At the HSEsol level, Al₃₂GeSi₁₅Te₁₆ [P4̄, No. 81] shows a calculated energy gap of 1.48 eV.